First-principles data

aqueous-phase [Ru(H2PO4)3(H2O)3], octahedral, doublet, ligand bound by 3 phosphoryl O, protonated at phosphoryl O ×6; ligand, in any protonation state: phosphate by B3LYP-D4/C-PCM with no outer waters -> shortest bond length from Ru to the ligand's phosphoryl O 2.010 Å, longest bond length from Ru to the ligand's phosphoryl O 2.025 Å, shortest bond length from Ru to water 2.089 Å, longest bond length from Ru to water 2.101 Å